Calculated properties

Within GGA-PBEsol, Ga-doped rutile TiO2 with 2 Ga replacing Ti and 1 O vacancy per 8 formula units (lowest arrangement found, (101) film clamped to the lattice of IrO2, space group P1, the ideal rutile cell's axes) (remark: not checked against measurements; for one orientation of the dopants; the film keeps a shear from its dopants' order) is found to have a length of lattice vector a of 4.629 angstrom, a lattice parameter b of 4.475 angstrom and a c of 2.982 angstrom.

An O atom (bonded to 1 H at 0.97 Å and 2 Al at 1.83 to 1.90 Å; bonded to the added H; 1.7 Å into the amorphous Al2O3 from the interface) at W on In's site with added H (charge +4; at the interface) in a stack of a-Al2O3/bixbyite In2O3(001) was studied in PBEsol ΔSCF on HSE06 geometries (remark: atoms' shifts narrowly missed their lab check; one small model of the interface; includes a wider rearrangement of the stack; includes this model's interface dipole), where its core-level O 1s binding-energy shift (relative to the mean line inside the bixbyite In2O3 without the defect) equals 3.56 eV, its initial-state part of the O 1s shift (relative to the mean line inside the bixbyite In2O3 without the defect) equals 1.90 eV and its final-state (screening) part of the O 1s shift (relative to the mean line inside the bixbyite In2O3 without the defect) equals 1.66 eV.

The band of the bend of CH bonded to two C and Ru (mixed with the C-C stretch of CH bonded to two C and Ru; the highest in wavenumber of 6 such; 2 modes per cell) at the reacting site after the step RuCp2 → Ru(C5H5)* + C5H5* on bare Cu(111) (0.9 nm² cell) was studied in r²SCAN+rVV10 (remark: such values missed their lab check in r2SCAN+rVV10; the product may have lower forms), where its mean harmonic wavenumber weighted by IR intensity equals 1425 cm^-1 and its ω_harm (D in place of H) equals 1307 cm^-1.

V_O with 2 N substituting for 2 adjacent O, near the amorphous HfO2/amorphous In2O3 interface (2.0 Å into the amorphous HfO2 from interface 1) was studied in TASK (remark: one site in one model; a metastable level in HSE06; the defect moves or rebonds away from this site; a nearby site is lower; a lower state of another sort isn't counted; includes a wider rearrangement of the stack; an unsure charge correction; the same calculation in HSE06 missed its lab check), where its ε(+6/+5) − E_VBM, a-In2O3 equals 1.77 eV.

The B_{Al}–V_{Al} pair in AlN (aluminum nitride) (charge -1, C1 symmetry) was studied in r²SCAN, where its shortest B–N bond length at the defect equals 1.586 angstrom and its total spin moment m_spin equals 2 μ_B.

Within PBEsol on r²SCAN geometries, an O vacancy (0.9 Å outside the electrode's outer plane; nearest its centre are Hf at 1.8 Å, Ti at 1.9 Å and Ti at 2.0 Å) in a stack of monoclinic HfO2(001) slab contacted on both sides by TiN(111) (remark: atoms' shifts narrowly missed their lab check; one small model of the interface) is found to have a defect-induced initial-state Hf 4f core-level shift for one atom 1.8 Å from the defect center of 0.21 eV, a defect-induced initial-state Ti 2p core-level shift for one atom 1.9 Å from the defect center of -0.19 eV, a defect-induced initial-state Ti 2p core-level shift for one atom 2.0 Å from the defect center of -0.46 eV, a defect-induced initial-state Ti 2p core-level shift for one atom 2.2 Å from the defect center of -0.34 eV, a defect-induced initial-state O 1s core-level shift for one atom 2.4 Å from the defect center of 0.24 eV and a defect-induced initial-state N 1s core-level shift for one atom 2.6 Å from the defect center of 0.03 eV.

Within r²SCAN+rVV10, antipolar orthorhombic (Pbca) HfO2 with Al on 12.5% of the cation sites and Mo on 6.25% of the cation sites (stress-free, one quasi-random Hf26Al4Mo2O64 cell) is found to have a Bader charge of Al (average) of 2.59 e, a Bader charge of Hf (average) of 2.73 e, a Bader charge of Mo (average) of 2.84 e and a Bader charge of O (average) of -1.36 e.

Within RPBE//rev-vdW-DF2, the reaction 3/2 [Cu(Me-amd)]2(g) + 4 Al(CH3)3(g) → Cu3Al(s) + 3 Al(Me-amd)(CH3)2(g) + 6 CH3(g) (Me-amd: N,N'-dimethylacetamidinate) (remark: this method missed its lab check, putting depositions too far uphill) is found to have a reaction energy without zero-point or thermal corrections of 3.93 eV, a ΔG at 200 °C with each gas at 1 bar of 1.11 eV, a ΔG at 300 °C with each gas at 1 bar of 0.61 eV and a ΔG at 400 °C with each gas at 1 bar of 0.12 eV.

A free-standing (0001) slab, 3.02 nm thick, of MoP (molybdenum phosphide) (P-6m2) (19 atomic layers, both faces Mo-terminated, with 5.5 F atoms/nm² adsorbed in an ordered layer on the top face) was studied in PBEsol + non-self-consistent spin-orbit coupling on rescaled r²SCAN geometries, where its density of states at the Fermi energy per conductor atom equals 0.567 states/(eV atom).

Ni_{Ti} in tetragonal strontium titanate (charge -1, spin 1/2, about C1 symmetry, nucleus: O with 1 Ni at 1.92 Å, 1 Ti at 1.92 Å and 4 Sr at 2.66 to 2.79 Å, 1.92 Å from the atom with the most spin) was studied in HSE (remark: some of the distortion may be the host's own), where its p-projected spin magnetization within the atom's PAW sphere equals -0.019 electrons.

Within r²SCAN, an O atom (bonded to 1 In, 1 Ga and 2 Zn; 2.88 Å from the defect) at an O vacancy holding one H (charge +1; as H on metal; the missing O was bonded to 1 In, 1 Ga and 1 Zn; nearest metals Ga at 2.1 Å, Zn at 2.1 Å, In at 2.7 Å, Ga at 2.7 Å and Zn at 3.1 Å) in amorphous multicomponent oxide with In, Ga and Zn cations in a mole ratio of 1:4:1 (remark: such values missed their lab check; a learned potential made the glass) is found to have a ¹⁷O quadrupole coupling constant (C_Q) of 1.72 MHz and an EFG tensor asymmetry of 0.86.

An ordered monolayer of the phosphonic acid C11H23O3P (R-PO(OH)2 → RPO3H* + ½ H2, R = undec-10-enyl) on pristine Ni(111) (4.81 molecules per nm², 1 per cell) was studied in optB88-vdW on rev-vdW-DF2 geometries (remark: not checked against measurements), where its monolayer formation energy per molecule from the uncoated substrate and the vapor (negative values favorable) equals -2.77 eV.